Calculated properties

Hf2TiMoSi4 (space group Pmmm, #47) | DFT-PBEsol (remark: doubtful: it includes the strain energy of another functional's geometry) | E_form -0.42 eV per atom
rock-salt SnAs (space group Fm-3m) | DFT (LDA) | E_form -0.06 eV per atom
TaNbO5 (space group I4mm, #107) | DFT-r2SCAN | E_form -2.82 eV per atom
Pb6OS5 (space group C2/m, #12) | revPBE (remark: doubtful: it includes the strain energy of another functional's geometry) | E_form -0.51 eV per atom
Ba2TiTe4 (space group I4/mmm, #139) | DFT-PBEsol | E_form -1.22 eV per atom
Pb4C3Ge (space group P-43m) | DFT-PBE | E_form 1.27 eV per atom
In2PSb (space group P-4m2, #115) | RPBE (remark: doubtful: it includes the strain energy of another functional's geometry) | E_form 0.16 eV per atom
Mn2NiSi (space group I-4m2, #119) | DFT-PBE (remark: doubtful: it includes the strain energy of another functional's geometry) | E_form -0.28 eV per atom
CoCu (space group Cmme, #67) | DFT-PBE | E_form 0.12 eV per atom
GaIn5N6 (space group Cm, #8) | PET-MAD-S 1.6 (machine-learned potential) | E_form -0.19 eV per atom
YHfFe2Co2 (space group Imm2, #44) | DFT-PBEsol (remark: doubtful: it includes the strain energy of another functional's geometry) | E_form -0.23 eV per atom
AgAlSSe (space group Cc, #9) | revPBE (remark: doubtful: it includes the strain energy of another functional's geometry) | E_form -0.65 eV per atom
Lu3NTe3 (space group P-62m) | PET-OMat-S (machine-learned potential) | E_form -1.32 eV per atom
Mo3Co (space group Pm-3n) | DFT (LDA) (remark: doubtful: it includes the strain energy of another functional's geometry) | E_form 0.05 eV per atom
MoAl2 (space group I4/mmm, #139) | SevenNet-0 (machine-learned potential) | E_form -0.35 eV per atom
EuRu2CGe (space group Cmcm) | PBE+U | E_form -0.25 eV per atom